Simulation summary

formula; symmetry; theory; calculated energy band gap [eV]
Bi2Se2S; R3m; rev-vdW-DF2; 0.4